First-principles data

* SnAu2F8 in P-1: OFR2 computed smallest direct gap 1.628 eV
* TaPt6Al in P4/mmm, neutral vacant Al site, 32-atom cell, μ_i = μ_i(pure element): DFT (PBEsol) formation energy 2.83 eV
* InGa7Te4S4 in P3m1, substitutional Br impurity at the Te site (site 2 of 4), substituted fraction x = 1/12: PET-OMAD-S+D3(BJ) (machine-learned potential) substitution energy -0.31 eV
* SrZnRhSn2 in P4/nmm, (100) facet, thickness t = 6.9 Å: DFT (PBEsol) surface energy 0.95 J/m2
* HfPtSi in Pnma, Fe substituting for Si, 1 in 8: AM05 (remark: doubtful: the moment doesn't fit the electron count, so bands are partly filled on this k-mesh) net spin moment of the cell 1.809 μB, largest spin moment on one atom 1.803 μB
* NaFeAlH6 in P312, neutral interstitial O atom, 72-atom supercell: DFT (PBEsol) (remark: doubtful: the cell's symmetry or starting geometry may have kept it from a lower structure) largest spin moment on one atom 0.263 μB
* ordered ZnS0.25Se0.75 in P-43m, neutral S-on-Zn antisite, 32-atom supercell: DD-r2SCANH computed widest gap near the Fermi level 2.311 eV, computed gap between filled and empty levels 2.311 eV
* Au3Cu3Ga in P6_3/m: PET-OMat-S (machine-learned potential) volume 15.1 Å³/atom